Calculated properties

a single Pt adatom on Os(0001)
functional: PBEsol
remark: the same calculation in r2SCAN+rVV10 missed its lab check on barriers
lowest-barrier direction's hop activation energy: 0.358 eV

SiCl$_3$I on Si-terminated Mo$_5$Si$_3$(110)
functional: rev-vdW-DF2
remark: this method missed its lab check on binding energies
Gibbs adsorption energy within the harmonic approximation at 200 °C and 10 Pa: 0.62 eV
Gibbs adsorption energy within the harmonic approximation at 300 °C and 10 Pa: 0.87 eV
Gibbs adsorption energy within the harmonic approximation at 400 °C and 10 Pa: 1.12 eV

w-Al$_{0.67}$Sc$_{0.33}$N:Y with Y at 16.7% of cation sites, (0001) film, +2% biaxial strain, Al$_{24}$Sc$_{16}$Y$_8$N$_{48}$ SQS cell, homogeneous polarization switching via the h-BN-like structure
functional: HSE06 on r²SCAN+rVV10 geometries
calculated band gap E$_g$ (at the transition state): 2.06 eV

In at the (11-24)[1-100] symmetric tilt grain boundary in hcp Ru, one solute atom per 0.65 nm²
functional: PBEsol
remark: only its sign in r2SCAN was checked against measurements
change in ideal work of separation per segregant atom, Rice-Wang thermodynamic model, segregant at its most favourable site on either fracture surface (negative if embrittling): -1.92 eV

quartz (SiO$_2$) (space group P3$_2$21), (P$_{Si}$–B$_{Si}$) defect complex, net spin moment: 0 μB for charge 0, 1 μB for charge -1, metastable defect configuration for charge 0
functional: DD-r²SCAN
remark: one charge is never the lowest (negative U); the carrier changes its orbital on the way; from an extrapolated curve; such barriers missed their lab check, and real ones can be far lower
ΔE$_b$ for electron capture, q = 0 (classical, from potential energy curves along the configuration coordinate): 0.63 eV
Marcus electron-capture barrier, q = 0: 0.54 eV
Marcus hole-capture barrier, q = -1: 1.54 eV

amorphous phase of In-Ga-Zn-O with 1:4:1 cation stoichiometry, O atom (of a hydroxyl; neighbours Zn at 1.99 Å (which has 4 O), Ga at 2.04 Å (5 O), Zn at 2.17 Å (4 O); H at 0.983 Å; 0.98 Å from the defect) at an O vacancy holding two H (charge +2; as one H on metal and a hydroxyl; the missing O was bonded to 1 In, 1 Ga and 1 Zn; nearest metals Ga at 2.1 Å, Zn at 2.2 Å, In at 2.7 Å, Ga at 2.8 Å and Zn at 3.1 Å)
functional: HSE06 ΔSCF on r²SCAN geometries
remark: a learned potential made the glass; without the cell's charged background, about 0.2 eV higher per unit of positive charge
XPS chemical shift ΔE$_b$ of the O 1s level relative to its mean in the defect-free film: 1.78 eV

monoclinic ZrO$_2$, (v$_{O}$–Ti$_{Zr}$) defect complex, charge -1, spin 1/2, on the O site with 3 Zr at a mean 2.09 Å, about C1 symmetry, nucleus: Ti with 6 O at 2.04 to 2.40 Å, part of the defect and with the most spin
functional: PBEsol on HSE06 geometries
remark: not checked against measurements
⁴⁷Ti quadrupolar coupling constant: -23.0 MHz

amorphous In-Ga oxide (In:Ga = 1:5), O atom (bonded to 2 In and 1 Ga; 2.74 Å from the defect) at interstitial H (charge -1; as a hydroxyl; nearest metals Ga at 2.4 Å, Ga at 2.5 Å, In at 2.6 Å, Ga at 3.0 Å and Ga at 3.1 Å)
functional: r²SCAN
remark: such values missed their lab check; a learned potential made the glass; metals trap two of the electrons, and in HSE06 such forms are almost never as stable as charge +1
¹⁷O quadrupolar coupling constant C_Q: 3.43 MHz
quadrupolar asymmetry parameter η$_Q$: 0.74

clean anatase TiO$_2$(101) surface, F atom (bonded to C, and to Ti of the surface; one of 2 alike) of intact adsorbed hexafluorobutadiene, coverage 0.86 × 10¹⁴ cm⁻²
functional: r²SCAN ΔSCF on r²SCAN+rVV10 geometries
remark: not checked against measurements; at best metastable, as a reacted form is lower
F 1s CLS relative to the F atom bonded to C in gas-phase C$_4$F$_6$, d(F–C) 1.35 Å: -0.40 eV
initial-state part of the F 1s shift (relative to F bonded to C in gaseous C4F6, F-C 1.35 Å): 1.15 eV
final-state (screening) part of the F 1s shift (relative to F bonded to C in gaseous C4F6, F-C 1.35 Å): -1.55 eV

reaction Cu(hfac)* → Cu* + hfac* on Al/Cu-terminated η2-CuAl(001) (axes b < c < a), hfac: hexafluoroacetylacetonate
functional: rev-vdW-DF2
remark: this method missed its lab check
forward activation barrier from the adsorbed reactant: 0.83 eV

F incorporated interstitially just under the mixed Si–Ti termination of TiSi(210), axes b < c < a, the most weakly bound atom of an adsorbed layer of 10.3 F atoms/nm² (10 per cell), with the others left on the surface, most stable site up to 2.15 Å deep
functional: rev-vdW-DF2
remark: metastable, as a structure with a displaced host atom lies over 1 eV lower
Δr$_{max}$ of the host atoms (due to all F in the cell): 0.66 Å
total strain energy of the substrate in the simulation cell, arising from all its F atoms: 2.93 eV

4-atom Bi cluster on the clean buckled-dimer Ge(100)-p(2×2) surface, adsorbed without reacting with the surface
functional: HSE06+D3(BJ)//r²SCAN+rVV10
remark: the same calculation in r2SCAN+rVV10 missed its lab check
energy of the heaped or upright form relative to the flat-lying form: 0.37 eV

breaking of the germanium–silicon bond of GeH(SiH$_3$)(OH)-SiH$_3$, a cluster mimicking SiGe, by the F⁻ anion with the NH$_4$⁺ cation in water, 3 extra explicit H2O, preassociated etchant at 1 mol/L, alternative to the lowest path found, direct route, no adduct
functional: ωB97M-V/C-PCM//B3LYP-D4
remark: this method missed its lab check; ωB97M-V's barriers for Ge and SiGe are far above those from measured etch rates
activation free energy at 25 °C (largest rise from the reactants or any earlier minimum): 140.6 kJ/mol

(2×1) Si(100) with H on every dimer atom, one each, etch step (*Si)2SiCl2 + HCl(g) → (*Si)SiCl3 + *SiH (HCl breaking the Si-Si back bond; once the site has reacted with 1 HCl), 1.18 nm^2 surface supercell
functional: r²SCAN+rVV10
remark: other bonds change too; the highest saddle is another bond's
ΔZPE of activation from the adsorbed state: -0.05 eV
ΔZPE‡ (separated reactants → TS): -0.02 eV

hydroxylated wurtzite ZnO(0001), with 5.6 bridging OH per nm², O atom (in OH; bonded to H, and to 3 Zn of the surface) of reacted HCOOH (split into OH (on Zn) and CHO (on O and Zn)), coverage 0.92 per nm²
functional: r²SCAN ΔSCF on r²SCAN+rVV10 geometries
remark: the slab has an unscreened polarization field; the slab's own field lowers the top's lines by roughly 0.2 eV against the substrate's; other products may be lower
binding energy E$_b$ of the oxygen 1s level with respect to the vacuum level of the surface without adsorbates (calibrated to one measured line): 534.51 eV
O 1s binding energy shift relative to the substrate peak: 1.23 eV
O 1s BE shift from the substrate line (initial-state part only): 0.15 eV

Nb(CH$_3$)$_3$Cl$_2$* → Nb(CH$_3$)$_3$Cl* + Cl* on Si-terminated NbSi$_2$(10$\bar{1}$2) with 13.7 Si/nm² preadsorbed, cell cross-section 1.53 nm^2
functional: r²SCAN+rVV10//rev-vdW-DF2
remark: the same calculation in rev-vdW-DF2 missed its lab check on clean surfaces' barriers; the layer has a lower arrangement that the search missed; the barrier may be too high, as the path starts above the reactants' lowest state
transition-state energy relative to the gas-phase reactant: -0.14 eV
transition-state energy relative to that on the clean surface, both referenced to the gas phase: 1.28 eV

Al(N(CH3)2)Cl2 adsorbed on Al/Cu-terminated θ-CuAl2(101)
functional: RPBE//rev-vdW-DF2
remark: the same calculation in rev-vdW-DF2 missed its lab check
adsorption energy ΔE$_{ads}$ (exothermic negative): -0.95 eV
ΔE$_f$ (vs. Al(s), CH$_4$(g), NH$_3$(g), HCl(g), H$_2$(g)): -0.93 eV

GaP, Mn$_{i}$, μ$_i$ = μ$_i$(pure element) for every species
functional: HSE06
remark: a lower state may be missing; a hybrid suits this metal reservoir poorly; not checked against measurements
formation energy with the Fermi level at midgap: 1.66 eV
lowest-formation-energy charge state at midgap: 2 e
formation energy at the VBM for charge state +2: -0.60 eV
formation energy at the VBM for charge state +1: 0.66 eV
formation energy at the VBM for charge state 0: 2.58 eV

monoclinic HfO$_2$ (space group P2$_1$/c), (Si$_{Hf}$–Si$_{Hf}$) defect complex, net spin moment: 0 μB for charge -2, 1 μB for charge -3, metastable defect configuration for charge -2
functional: r²SCAN
remark: a lower electronic state was found; one charge is never the lowest (negative U); the pair isn't bound at some charges; one vibration describes it poorly; one charge would lose its carrier to a band; the host also self-traps holes; such values missed their lab check
FWHM at 0 K of the luminescence from hole capture by a centre of charge -3: 0.40 eV

bare (0001) β-Si$_3$N$_4$, surface N atom (bonded to 2 Si, and to Al of the adsorbate; 0.2 Å below the adsorbate-free surface's top heavy atom; N-Si 1.68 to 1.70 Å, N-adsorbate Al 1.98 Å) beside the adsorbed product of the step AlMe2(OiPr) → AlMe(OiPr)* + Me*, coverage 0.67 × 10¹⁴ cm⁻²
functional: HSE06 ΔSCF on r²SCAN+rVV10 geometries
remark: its lab check passed, but had no case like this; the surface is metastable, as it has a lower form; the product may have lower forms
binding energy E$_b$ of the nitrogen 1s level with respect to the vacuum level of the surface without adsorbates (calibrated to one measured line): 401.94 eV
N 1s binding energy shift relative to the substrate peak: -0.72 eV

Rh substituting for one Ru atom at a depth of 4.2 Å in Ru/Si-terminated RuSi(110) (CsCl structure)
functional: rev-vdW-DF2
remark: this method missed its lab check on pure metals
substitution energy of Rh for Ru relative to bulk Rh and bulk Ru: -0.11 eV

amorphous phase of In-Ga-Zn-O with 2:3:1 cation stoichiometry, O atom (bonded to 1 In and 2 Ga; 3.24 Å from the defect) at interstitial H (charge +1; as a hydroxyl; nearest metals Ga at 2.5 Å, Zn at 2.6 Å, Zn at 2.8 Å, In at 2.9 Å and In at 2.9 Å)
functional: LAK on r²SCAN geometries
remark: such values missed their lab check; a learned potential made the glass
¹⁷O quadrupolar coupling constant C_Q: 5.47 MHz

interfacial O vacancy in Al-doped HfO$_2$/SiO$_2$ on Si(001), 0.2 Å into the amorphous HfO2 from interface 3, the second interface of SiO2 with HfO2, total charge 0, reaction: the O vacancy + H2 → 2 H on its cations
functional: HSE06 + transition-state theory with a kT/h prefactor
remark: one path at one site in one model; not checked against measurements
log10(k$_f$/s⁻¹) with zero-point energy correction at 125 °C: 8.9
log10(k$_f$/s⁻¹) with zero-point energy correction at 400 °C: 10.8
base-10 logarithm of the reverse rate constant (s⁻¹) including zero-point energy at 125 °C: 9.5
base-10 logarithm of the reverse rate constant (s⁻¹) including zero-point energy at 400 °C: 11.1

H–I bond scission in adsorbed HI to give adatoms on fluorine-precovered Rh(111) (11.9 F atoms/nm²), cell cross-section 1.01 nm^2
functional: r²SCAN+rVV10//rev-vdW-DF2
remark: the same calculation in rev-vdW-DF2 missed its lab check on clean surfaces' barriers; no saddle, as the path falls straight to the products; the slab's lower magnetic state isn't used
energy of the highest point on the proposed reaction path with respect to the isolated adsorbed products: 0.63 eV

Si$_2$Cl$_6$* → SiCl$_2$SiCl$_3$* + Cl* on Ni-precovered, Si-terminated NiSi$_2$(111) (15.6 Ni/nm²), cell cross-section 1.15 nm^2
functional: optB88-vdW//rev-vdW-DF2
remark: the same calculation in rev-vdW-DF2 missed its lab check on clean surfaces' barriers; the saddle is mainly another motion than the bond's breaking
forward activation barrier from the adsorbed reactant: 0.20 eV
transition-state energy relative to the gas-phase reactant: -0.89 eV

amorphous In-Zn oxide (In:Zn = 2:1), O atom (bonded to 3 In and 1 Zn; 3.79 Å from the defect) at interstitial H (charge -1; as H on metal; nearest metals In at 1.8 Å, In at 1.9 Å, In at 3.0 Å, In at 3.4 Å and Zn at 3.7 Å)
functional: r²SCAN
remark: not checked against measurements; a learned potential made the glass; usually not the lowest form at this charge; includes a lasting rearrangement of the glass; without the cell's charged background, about 0.2 eV higher per unit of positive charge; with the core hole its sign may differ
initial-state O 1s binding energy relative to the average for oxygen in the defect-free film: -0.14 eV
O 1s BE shift (initial state only, same atom, defective minus pristine): 0.12 eV

TS of the protolysis HfFI$_3$(g) + HF(g) → HfF$_2$I$_2$(g) + HI(g), reaction path with spin multiplicity 1
functional: ωB97X-D3(BJ)
imag. freq. (abs. value): 682 cm^-1
total Hirshfeld charge of the reactant 1 fragment: 0.07 e

CH$_3$NHCH$_2$CH$_2$N(CH$_3$)CH$_3$ on Al-terminated Ni$_2$Al$_3$(10$\bar{1}$1)
functional: rev-vdW-DF2
shortest interfacial N–Al bond, adsorbate N to surface Al: 2.13 Å
maximum C-N bond length within the adsorbate: 1.50 Å
C–C bond length in the adsorbate: 1.53 Å

4H-SiC (space group P63mc), Cr on C's site, 4H polytype, quasi-cubic (k) C site, neutral, 2 unpaired electrons, Cr relaxed off the site, like an interstitial beside a vacancy, 1e20 defects/cm³
functional: HSE06 (partly with r²SCAN force constants) + T-matrix and Boltzmann transport
remark: the same calculation in r2SCAN missed its lab check; leaves out scattering by the defect's spin or reorientation; from a small supercell, whose images affect the defect strongly
average rate of phonon scattering by defects at 2 THz: 0.73 ns⁻¹
average rate of phonon scattering by defects at 3 THz: 5.1 ns⁻¹
average rate of phonon scattering by defects at 4 THz: 32 ns⁻¹
average rate of phonon scattering by defects at 6 THz: 330 ns⁻¹
average rate of phonon scattering by defects at 8 THz: 210 ns⁻¹
average rate of phonon scattering by defects at 12 THz: 170 ns⁻¹

wurtzite AlN (space group P63mc), Cr on Al's site, charge +1, spin 1, about C3v symmetry, nucleus: Al with 4 N at 1.88 to 1.93 Å, 3.11 Å from the atom with the most spin, mean of 3 alike
functional: HSE06
remark: the isotropic part lacks core polarization
smallest-magnitude principal value of the ²⁷Al hyperfine tensor: 4.47 MHz
principal ²⁷Al hyperfine coupling of second-largest magnitude: 4.70 MHz
largest-magnitude principal component of A(²⁷Al): 7.30 MHz

layered hexagonal (held flat) AlN with Be on 25% of the cation sites and Ti on 25% of the cation sites, stress-free, one quasi-random Al24Be12Ti12N48 cell
functional: r²SCAN
remark: not checked against measurements
energy referenced to the wurtzite polymorph: 112.6 meV per formula unit

third transition state (TS3) in the aqueous cleavage of the Si-Si bond of Si(SiH$_3$)F$_2$-SiH$_3$, a cluster model of silicon, by HF$_2$⁻, 4 further explicit waters, etchant at 1 mol/L, associative path; at this point: Si-Si breaks
functional: B3LYP-D4/C-PCM
Si–Si distance to the leaving group: 3.108 Å
unsigned wavenumber of the imaginary mode: 109 cm^-1